Simulation summary

Zr2TaC2 (space group No. 15); r2SCAN; formation energy: -0.81 eV per atom
KBaBO3 (space group No. 12); r2SCAN+rVV10; formation energy: -2.74 eV per atom
YFe3 (space group No. 166); r2SCAN; formation energy: 0.01 eV per atom
Ti3Zn2Ga (space group No. 123); r2SCAN+rVV10; formation energy: -0.36 eV per atom
V3Co3Ga2 (space group No. 224); PBEsol; formation energy: -0.30 eV per atom
LiCN (space group Pnma); r2SCAN; formation energy: -0.33 eV per atom [measured: formation enthalpy -121 kJ/mol, or -0.418 eV/atom]
CuMn2(PO4)2 (space group No. 14); r2SCAN+U; formation energy: -2.20 eV per atom
AgMg2AlSe4 (space group I-42m); r2SCAN; formation energy: -1.11 eV per atom